GAM run on ZrOsAs [P-62m] (remark: doubtful: it includes the strain energy of another functional's geometry) finished: E_form = -0.48 eV atom⁻¹
PET-MAD-S 1.6 (machine-learned potential) run on Ir4Ru5 [I4/mmm, No. 139] finished: E_form = 0.00 eV atom⁻¹